Simulation summary

When LiBaF3 (Pm-3m) is measured, the band gap is 9.8 eV. Calculations on LiBaF3 (#221) with r²SCAN0 yield a computed band gap of 10.00 eV.